Computed values

Crystal & Case & Method & Remark & Result \\
\hline
initially bare Rh(111), after adsorbing 1.3 Br per nm² & reaction 1/2 Br2(g) → Br(surface), 0.75 nm² cell & r²SCAN+rVV10 & this method missed its lab check; its electronic state is in doubt; r2SCAN+rVV10's magnetism here may be an artefact & mean reaction energy (from zero up to this coverage) -2.42 eV \\
O adsorbed on clean Nb(110), coverage 1.1 nm⁻² & reaction O(g) → O(surface), 0.92 nm² cell & RPBE//r²SCAN+rVV10 & r2SCAN+rVV10 missed its lab check & mean reaction energy (from zero up to this coverage) -7.31 eV \\
initially bare Ru(10-10), after adsorbing 13.1 I per nm² & reaction HI(g) → I(surface) + 1/2 H2(g), 0.92 nm² cell & r²SCAN+rVV10 & this method missed its lab check; a rebuilt layer, which a real surface needn't reach; its electronic state is in doubt; r2SCAN+rVV10's magnetism here may be an artefact & mean reaction energy (from zero up to this coverage) -1.31 eV \\
N adsorbed on clean Ir(100), coverage 10.2 nm⁻² & reaction 1/2 N2(g) → N(surface), 1.18 nm² cell & rev-vdW-DF2//r²SCAN+rVV10 & r2SCAN+rVV10 missed its lab check; a rebuilt layer, which a real surface needn't reach & mean reaction energy (from zero up to this coverage) 0.12 eV; mean reaction energy (from 6.8 per nm² up to this coverage) 0.75 eV \\
H/4H-SiC(11-20) at 11.2 H per nm², starting from the bare surface & reaction H(g) → H(surface), 1.07 nm² cell & rev-vdW-DF2//r²SCAN+rVV10 & r2SCAN+rVV10 missed its lab check on metals & mean reaction energy (from zero up to this coverage) -3.64 eV \\
Ge(100)-(2×1):Cl (one Cl per dimer atom) with 6.3 O per nm² adsorbed & reaction 1/2 O2(g) → O(surface), 1.28 nm² cell & r²SCAN+rVV10 & this method missed its lab check on metals; a rebuilt layer, which a real surface needn't reach & mean reaction energy (from zero up to this coverage) -2.52 eV; mean reaction energy (from 3.1 per nm² up to this coverage) -2.57 eV \\
initially unpassivated GaAs(110) with oxygen adsorbed to an areal density of 26.6 atoms/nm² & reaction H2O(g) → O(surface) + H2(g), 1.35 nm² cell & RPBE//r²SCAN+rVV10 & r2SCAN+rVV10 missed its lab check on metals; a rebuilt layer, which a real surface needn't reach & mean reaction energy (from zero up to this coverage) 0.40 eV \\
H adsorbed on clean Au(100), coverage 0.7 nm⁻² & reaction 1/2 H2(g) → H(surface), 1.34 nm² cell & r²SCAN+rVV10 & this method missed its lab check & mean reaction energy (from zero up to this coverage) 0.02 eV \\
I-adsorbed Si(100) (θ = 5.1 I/nm², clean starting surface: p(2×2), buckled dimers) & reaction HI(g) → I(surface) + 1/2 H2(g), 1.18 nm² cell & r²SCAN+rVV10 & this method missed its lab check on metals & mean reaction energy (from zero up to this coverage) -1.94 eV \\
CoSi2(111) (Si/Co/Si trilayer termination) + 3.6 O/nm² (adsorbed on the bare surface) & reaction 1/2 O2(g) → O(surface), 1.10 nm² cell & rev-vdW-DF2//r²SCAN+rVV10 & not checked against measurements; a rebuilt layer, which a real surface needn't reach & mean reaction energy (from zero up to this coverage) -3.49 eV; mean reaction energy (from 0.9 per nm² up to this coverage) -3.79 eV \\
F adsorbed on clean W(100), coverage 20.0 nm⁻² & reaction F(g) → F(surface), 0.80 nm² cell & RPBE//r²SCAN+rVV10 & r2SCAN+rVV10 missed its lab check; a rebuilt layer, which a real surface needn't reach; r2SCAN+rVV10's magnetism here may be an artefact & mean reaction energy (from zero up to this coverage) -4.48 eV \\
hydroxylated SnO2(rutile)(110), 4.7 nm⁻² terminal / 4.7 nm⁻² bridging OH, with 9.3 nm⁻² OH → Br & reaction OH(surface) + 1/2 Br2(g) → Br(surface) + 1/2 O2(g) + 1/2 H2(g), 1.29 nm² cell & r²SCAN+rVV10 & not checked against measurements; sensitive to the slab's thickness & mean reaction energy (from zero up to this coverage) 2.10 eV \\